{"compound": "cubic yttrium oxide", "space_group": "Ia-3, #206", "system": "H_i–Ge_Y complex, charge -1, spin 1/2, on the Y site with 6 O at a mean 2.28 Å, about C1 symmetry, nucleus: Y with 6 O at 2.13 to 2.37 Å, 3.42 Å from the atom with the most spin", "method": "hybrid DFT (HSE06)", "remark": "this charge is never the stable one; the isotropic part lacks core polarization", "⁸⁹Y isotropic hyperfine coupling constant [MHz]": -4.01, "⁸⁹Y dipolar hyperfine coupling constant T (A∥ = A_iso + 2T) [MHz]": -1.12}
{"compound": "aluminum nitride", "system": "Y_Al–Ca_Al complex, charge +1, spin 1, about Cs symmetry, nucleus: Y with 5 N at 2.13 to 2.96 Å, part of the defect, 4.67 Å from the atom with the most spin", "method": "r2SCAN on HSE06 geometries", "remark": "the isotropic part lacks core polarization", "⁸⁹Y isotropic hyperfine coupling constant [MHz]": 0.19, "⁸⁹Y dipolar hyperfine coupling constant T (A∥ = A_iso + 2T) [MHz]": -0.21}
{"compound": "α-alumina", "space_group": "R-3c, #167", "system": "Y_Al–Y_Al complex, charge -1, spin 1/2, about C1 symmetry, nucleus: Y with 7 O at 2.09 to 3.02 Å, part of the defect, 3.25 Å from the atom with the most spin", "method": "PBEsol on HSE06 geometries", "remark": "hardly checked against measurements for such a metal; the orbital term is left out, and may be large; the isotropic part lacks core polarization", "⁸⁹Y isotropic hyperfine coupling constant [MHz]": -33.9, "⁸⁹Y dipolar hyperfine coupling constant T (A∥ = A_iso + 2T) [MHz]": -2.97}
{"compound": "HZO", "space_group": "Pc, #7", "system": "Y_Hf–W_Hf complex, polar orthorhombic phase, Hf and Zr in alternate (001) planes, charge -1, spin 1, about C1 symmetry, nucleus: Y with 7 O at 2.16 to 2.35 Å, part of the defect, 3.51 Å from the atom with the most spin", "method": "r2SCAN on HSE06 geometries", "remark": "hardly checked against measurements for such a metal; the isotropic part lacks core polarization", "⁸⁹Y isotropic hyperfine coupling constant [MHz]": -1.99, "⁸⁹Y dipolar hyperfine coupling constant T (A∥ = A_iso + 2T) [MHz]": -0.17}
{"compound": "hexagonal germanium dioxide", "system": "Y_Ge–Y_Ge complex, charge -1, spin 1/2, about C1 symmetry, nucleus: Y with 6 O at 2.10 to 2.91 Å, part of the defect, 6.58 Å from the atom with the most spin", "method": "DD-PBE0 on HSE06 geometries", "remark": "this charge is never the stable one; the isotropic part lacks core polarization", "⁸⁹Y isotropic hyperfine coupling constant [MHz]": 0.02, "⁸⁹Y dipolar hyperfine coupling constant T (A∥ = A_iso + 2T) [MHz]": -0.01}
{"compound": "monoclinic hafnium oxide", "space_group": "P2_1/c, #14", "system": "Y_Hf–S_O complex, charge 0, spin 1/2, on the O site with 3 Hf at a mean 2.08 Å, about C1 symmetry, nucleus: Y with 6 O at 2.16 to 2.32 Å and 1 S at 2.90 Å, part of the defect, 2.9 Å from the atom with the most spin", "method": "hybrid DFT (HSE06)", "remark": "this charge is never the stable one; the isotropic part lacks core polarization", "⁸⁹Y isotropic hyperfine coupling constant [MHz]": -4.62, "⁸⁹Y dipolar hyperfine coupling constant T (A∥ = A_iso + 2T) [MHz]": -1.64}